Computed values

DFT-r2SCAN run on the asymmetric 55.9° tilt grain boundary about [110], (-1 1 11)/(-7 7 5) in CsCl-type RuAl finished: area-normalised excess volume = 0.28 Å, min. Al-Al interatomic distance, d_min = 2.48 Å, shortest Al–Ru interatomic distance = 2.30 Å, min. Ru-Ru interatomic distance, d_min = 2.62 Å
transition-state theory on HSE06-D3(BJ)//r²SCAN+rVV10 with a ωB97M-V cluster correction run on otherwise Cl-covered Ge(001)-2×1, reaction Ge2H6(g) → GeH3* + GeH3* (dissociative adsorption) at the two atoms of one dimer (bare Ge and bare Ge), 2.56 nm² cell (remark: r2SCAN+rVV10 missed its lab check on barriers; a lower path may exist) finished: log10 of the reaction rate per free site in s⁻¹ from the gas at 1 Torr and 300 °C = -1.8, log10 of the reaction rate per free site in s⁻¹ from the gas at 1 Torr and 400 °C = -1.3, log10 of the reaction rate per free site in s⁻¹ from the gas at 1 Torr and 500 °C = -0.9, common logarithm of the rate constant in s⁻¹ for the adsorbed reactant to cross the barrier at 300 °C = 1.8, common logarithm of the rate constant in s⁻¹ for the adsorbed reactant to cross the barrier at 400 °C = 3.4, common logarithm of the rate constant in s⁻¹ for the adsorbed reactant to cross the barrier at 500 °C = 4.6
transition-state theory on rev-vdW-DF2//r²SCAN+rVV10 run on beta-Si3N4 (0001) surface, 6.0 NH2/nm² + 6.0 NH/nm², reaction N-Zr(C5H5)(NMe2)2* + NH3 → N-Zr(C5H5)(NH2)(NMe2)* + HNMe2 (co-reactant's ligand exchange; following N-H* + ZrCp(NMe2)3 → N-Zr(C5H5)(NMe2)2* + HNMe2; the grafted Zr is bonded to one NH of the surface), surface cell area 1.50 nm² (remark: r2SCAN+rVV10 missed its lab check on barriers) finished: common logarithm of the rate constant in s⁻¹ for the adsorbed reactant to cross the barrier at 300 °C = 8.2
DFT-r2SCAN run on 2H-MoS2, complex formed by a hydrogen interstitial and a carbon-for-sulfur substitution, 2H polytype, at the measured lattice, charge -1, C3v symmetry, local vibrational mode: the 5th highest of 5, mostly of atoms other than the defect's H and C, in a phonon gap (remark: its lab check passed, but had no case like this) finished: vibrational frequency in the harmonic approximation = 248 1/cm
r²SCAN-D4//ωB97X-D3(BJ) run on gas-phase dissociative electron attachment e⁻ + Al(C5Me5)Me2 → Al(C5Me5)Me⁻ (rearranged) + CH3 (remark: not checked against measurements) finished: thermochemical threshold Eth(0 K) = 2.35 eV
r²SCAN+rVV10 run on clean (110) facet of Mo, reaction MoCl5 → MoCl4* + Cl* at a full inhibitor layer of (dimethylamino)trimethylsilane (bound by SiMe3(NMe2) → SiC5H14N* + ½ H2; 2.0 per nm²), 1.54 nm² surface unit cell (remark: not checked against measurements; from a constrained structure, not a true saddle; the inhibitors move aside, over an unknown barrier) finished: transition-state level, with the zero of energy at the separated reactants = -6.25 eV
CCSD(T)//ωB97X-D3(BJ) run on dissociative electron capture by gaseous SiH2Br to give SiH2⁻ and atomic bromine (remark: not checked against measurements) finished: thermochemical threshold Eth(0 K) = 1.86 eV
optB88-vdW//r²SCAN+rVV10 run on Si(100)-(2×1):H with one H per dimer atom, Si2H6 adsorbed, 1.18 nm² surface unit cell (remark: not checked against measurements) finished: ΔE_ads for the molecularly adsorbed state (negative = stable) = -0.46 eV
HISS run on N vacancy near the interface of Si3N4 on the polar faces of Al0.25Ga0.75N, Si3N4/Al0.25Ga0.75N interface #2 (N-polar, (000-1)), 4.0 Å on the amorphous Si3N4 side, bonded to 3 Si (remark: one site in one model; a metastable level in HSE06; the same calculation in HSE06 missed its lab check) finished: thermodynamic charge transition level ε(+2/+1) referenced to the Al0.25Ga0.75N valence band maximum = 1.96 eV, thermodynamic charge transition level ε(+1/0) referenced to the Al0.25Ga0.75N valence band maximum = 4.30 eV
ωB97M-V//ωB97X-D3(BJ) run on gaseous InMe2(iPr), name: isopropyldimethylindium (remark: not checked against measurements) finished: IE_v = 8.28 eV, first adiabatic ionization energy = 7.25 eV, adiabatic electron affinity (EA_a) = 0.32 eV, anion VDE = 1.03 eV
CCSD(T)//ωB97X-D3(BJ) run on gaseous RhH(CO)2, name: dicarbonylhydridorhodium (remark: not checked against measurements) finished: IE_v = 8.30 eV, first adiabatic ionization energy = 8.09 eV, vertical electron affinity EA_v = 0.91 eV, adiabatic electron affinity (EA_a) = 1.27 eV, anion VDE = 1.90 eV
rev-vdW-DF2//r²SCAN+rVV10 run on OH-covered SiO2 (0001) surface (α-quartz model) with 9.7 silanediol-type hydroxyls per nm², counted as OH, etch step (*O)2SiF(OH) + HF(g) + HF(g) → (*O)SiF2(OH) + *OH + HF(g) (HF breaking the Si-O back bond, with a second HF as the proton's relay), surface unit cell of 1.44 nm² (remark: not checked against measurements; a better way to the gas may need less) finished: E_des of the gaseous product = 0.50 eV